Calculated properties

With HSE06, we obtain for Li on Ga's site next to Mn on Ga's site in wurtzite GaN (P63mc) (charge 0, spin 1, about Cs symmetry, nucleus: Li with 4 N at 1.98 to 2.27 Å, part of the defect, 3.24 Å from the atom with the most spin) a principal ⁷Li hyperfine value (smallest in size) of -0.01 MHz, a principal ⁷Li hyperfine value (middle in size) of -0.14 MHz and a principal ⁷Li hyperfine value (largest in size) of 2.62 MHz.
With HSE06, we obtain for a Li–Ca defect pair (Li_{Al}–Ca_{Al}) in wurtzite AlN (P63mc) (charge -2, spin 1/2, about Cs symmetry, nucleus: Li with 4 N at 1.98 to 2.07 Å, part of the defect, 2.07 Å from the atom with the most spin) a principal ⁷Li hyperfine value (smallest in size) of 1.71 MHz, a principal ⁷Li hyperfine value (middle in size) of -6.08 MHz and a principal ⁷Li hyperfine value (largest in size) of -6.13 MHz.